r2SCAN run on amorphous InGaZnO4 of low density (5.24 g/cm³), In atom (bonded to 5 O; 3.52 Å from the defect) at an O vacancy (charge +2; the missing O was bonded to 1 Ga and 3 Zn; nearest metals Zn at 1.8 Å, Ga at 2.0 Å, Zn at 2.8 Å, Zn at 2.8 Å and In at 3.5 Å) (remark: such values missed their lab check, which had only other elements; a learned potential made the glass; includes a lasting rearrangement of the glass) finished: QCC C_Q for In-115 = 238 MHz, quadrupole asymmetry parameter η = 0.72